{"compound": "Zn3Hg2S5", "space_group": "R3m, rhombohedral", "system": "[11-20] axis strained by +2%, remaining dimensions unchanged", "method": "Stillinger-Weber (force field)", "remark": "without LO-TO splitting", "highest phonon wavenumber at q = 0 (without LO–TO splitting) [cm⁻¹]": 445}
{"compound": "AuBa2O2Cl", "space_group": "R-3m, rhombohedral", "system": "(11-20) biaxial strain, ε = +2%", "method": "DFT (r2SCAN)", "remark": "without LO-TO splitting", "highest phonon wavenumber at q = 0 (without LO–TO splitting) [cm⁻¹]": 581}
{"compound": "MoPt3Se2Te6", "space_group": "P3m1, trigonal", "method": "r²SCAN+rVV10", "remark": "without LO-TO splitting", "highest phonon wavenumber at q = 0 (without LO–TO splitting) [cm⁻¹]": 272}
{"compound": "RuAsS", "space_group": "P21/c, monoclinic", "system": "lattice fixed to that of RuAsSe", "method": "DFT (r2SCAN)", "remark": "without LO-TO splitting", "highest phonon wavenumber at q = 0 (without LO–TO splitting) [cm⁻¹]": 387}
{"compound": "SnMo4PN2", "space_group": "P-6m2, hexagonal", "method": "hybrid DFT (HSE06)", "remark": "without LO-TO splitting", "highest phonon wavenumber at q = 0 (without LO–TO splitting) [cm⁻¹]": 667}
{"compound": "TiCoCu", "space_group": "Cmcm", "method": "SevenNet-l3i5 (machine-learned potential)", "remark": "without LO-TO splitting", "highest phonon wavenumber at q = 0 (without LO–TO splitting) [cm⁻¹]": 280}
{"compound": "SrBaSi", "space_group": "F-43m, cubic", "method": "AM05", "remark": "without LO-TO splitting", "highest phonon wavenumber at q = 0 (without LO–TO splitting) [cm⁻¹]": 180}
{"compound": "Be2Zn3S2Se3", "space_group": "R3m", "method": "DFT (PBEsol)", "remark": "without LO-TO splitting", "highest phonon wavenumber at q = 0 (without LO–TO splitting) [cm⁻¹]": 596}
{"compound": "LuTiN2", "space_group": "R-3m", "system": "on the lattice of YTiN2", "method": "PET-MAD-S 1.6 (machine-learned potential)", "remark": "without LO-TO splitting", "highest phonon wavenumber at q = 0 (without LO–TO splitting) [cm⁻¹]": 605}
{"compound": "Pb2GeTe2F2", "space_group": "P-4m2, tetragonal", "method": "DFT (r2SCAN)", "remark": "without LO-TO splitting", "highest phonon wavenumber at q = 0 (without LO–TO splitting) [cm⁻¹]": 230}
{"compound": "VGa", "space_group": "Cmcm", "method": "PET-OMat-S (machine-learned potential)", "remark": "without LO-TO splitting", "highest phonon wavenumber at q = 0 (without LO–TO splitting) [cm⁻¹]": 295}
{"compound": "Zn3Cd2Se4Te", "space_group": "R3m, rhombohedral", "system": "lattice fixed to that of Mg2Zn3Se4Te", "method": "DFT (r2SCAN)", "remark": "without LO-TO splitting", "highest phonon wavenumber at q = 0 (without LO–TO splitting) [cm⁻¹]": 241}